Task: estimate the GW (G₀W₀@PBE) result for AlGaN2 in R-3m, #166.
Answer: calculated energy gap 3.38 eV